Calculated properties

formula & space group & method & result \\
\hline
CoNiSi & F-43m & LDA & net moment 0.2 μB/atom \\
zinc tin oxide ZnSn$_3$O$_4$ & No. 99 & PBE+D3(BJ) & density 5.863 g/cm³; mean distance to the nearest neighbour 2.101 Å; lattice constant a 5.432 Å; lattice constant c 4.661 Å; mean distance from the Zn site to its 4 nearest neighbours 2.021 Å \\
PbMg4SeTe4 & R3m & GGA-PBEsol & energy of formation -0.7 eV/atom \\
Cu3Au-type NbIr$_3$ & - & r2SCAN+rVV10 & elastic constant C44 265.3 GPa; Poisson's ratio (Hill average) 0.236; longitudinal speed of sound in a polycrystal 5.862 km/s; transverse speed of sound in a polycrystal 3.445 km/s; elastic Debye temperature 462.0 K \\